r2SCAN run on monoclinic GaO₆ScTiZn [#11] finished: net magnetization = 0.00 μ_B/atom